Simulation summary

## iridium adatom on Ir(211) with preadsorbed fluorine at an areal density of 5.5 F atoms/nm², simulation cell of 1.09 nm² in the surface plane
RPBE//rev-vdW-DF2 results
remark: the same calculation in rev-vdW-DF2 missed its lab check on clean surfaces; an adsorbed state may be short-lived
formation energy (against Ir(s)): 1.04 eV
change in adsorption energy from the clean surface (positive if weaker): 0.57 eV

## Ta(CH3O)2 adsorbed on N-terminated ε-TaN(10-11)
RPBE//rev-vdW-DF2 results
remark: the same calculation in rev-vdW-DF2 missed its lab check
formation energy (against Ta(s), CH4(g), H2O(g) and H2(g)): 0.12 eV

## CH3N on Si-terminated RhSi(011) in the MnP structure, indexed with b < a < c
RPBE//rev-vdW-DF2 results
remark: the same calculation in rev-vdW-DF2 missed its lab check
formation energy (against CH4(g), NH3(g) and H2(g)): 2.06 eV

## CNH2 adsorbed on the Rh(111) surface
r²SCAN+rVV10//rev-vdW-DF2 results
remark: the same calculation in rev-vdW-DF2 missed its lab check; the slab's lower magnetic state isn't used
formation energy (against CH4(g), NH3(g) and H2(g)): 0.67 eV

## Ru(PF3)3 adsorbed on the Ru(0001) surface
RPBE//rev-vdW-DF2 results
remark: the same calculation in rev-vdW-DF2 missed its lab check; some starts fell apart, so it may be short-lived
formation energy (against Ru(s), HF(g), PH3(g) and H2(g)): -4.80 eV

## CH3NH adsorbed on Si-terminated hexagonal MoSi2(10-11)
RPBE//rev-vdW-DF2 results
remark: the same calculation in rev-vdW-DF2 missed its lab check
formation energy (against CH4(g), NH3(g) and H2(g)): 0.51 eV

## cyclo[CH(SiI2)CHCHCHCH] adsorbed on Si-terminated TaSi2(10-12)
RPBE//rev-vdW-DF2 results
remark: the same calculation in rev-vdW-DF2 missed its lab check; some starts fell apart, so it may be short-lived
formation energy (against HI(g), SiH4(g), CH4(g) and H2(g)): 5.21 eV

## amorphous In-Zn-O (In:Zn = 1:5) containing one interstitial N2 molecule, at a site beside a void where it rests at charge 0 as an N2 molecule, with N bonded to Zn at 2.46 Å, and N bonded to Zn at 2.18 Å, Fermi level at the conduction band minimum, against N2 gas
r2SCAN results
remark: a learned potential made the glass; not checked against measurements; without dispersion; one site in one model; includes a lasting rearrangement of the glass
formation energy (charge 0): 1.47 eV

## atomic H adsorbed on Ni/Si-terminated NiSi(111)
optB88-vdW//rev-vdW-DF2 results
remark: the same calculation in rev-vdW-DF2 missed its lab check
formation energy (against H2(g)): -0.61 eV

## Al(CH3)F adsorbed on Mo(111)
rev-vdW-DF2 results
remark: this method missed its lab check; some starts fell apart, so it may be short-lived
formation energy (against Al(s), CH4(g), HF(g) and H2(g)): -3.01 eV

## Ti(N(CH3)2)3Cp(NH) adsorbed on N/Ti-terminated TiN(100)
rev-vdW-DF2 results
remark: this method missed its lab check
formation energy (against Ti(s), CH4(g), NH3(g) and H2(g)): 8.07 eV

## Cu(CH3NC(CH3)NCH2)/Cu(111)
optB88-vdW//rev-vdW-DF2 results
remark: the same calculation in rev-vdW-DF2 missed its lab check
formation energy (against Cu(s), CH4(g), NH3(g) and H2(g)): 5.17 eV

## low-density a-InGaZnO4 (5.53 g/cm³) with interstitial Cl, form at this site for q = -1: chloride ion, bonds: Cl–Zn 2.24 Å and Cl–Zn 2.36 Å, E_C − E_F = 0 eV, reference: ½Cl2
HSE06 (relaxed in HSE06) results
remark: a learned potential made the glass; not checked against measurements; one site in one model
formation energy (charge -1): -1.31 eV

## AlCpCl adsorbed on Al-terminated θ-CuAl2(001)
RPBE//rev-vdW-DF2 results
remark: the same calculation in rev-vdW-DF2 missed its lab check
formation energy (against Al(s), CH4(g), HCl(g) and H2(g)): 5.01 eV

## Al(CH3)2ClF on the Al/Ir-terminated (110) surface of IrAl
rev-vdW-DF2 results
remark: this method missed its lab check; some starts fell apart, so it may be short-lived
formation energy (against Al(s), CH4(g), HCl(g), HF(g) and H2(g)): -2.78 eV

## SiCH3 adsorbed on Si-terminated C54-TiSi2(111)
rev-vdW-DF2 results
remark: this method missed its lab check
formation energy (against CH4(g), SiH4(g) and H2(g)): -0.02 eV